Computed values

HSE06 hybrid DFT predicts that KNd2NbO6 [#12] has a κ_L along the highest-κ_L direction (BTE, HSE06, 300 K) of 4.33 W/m·K.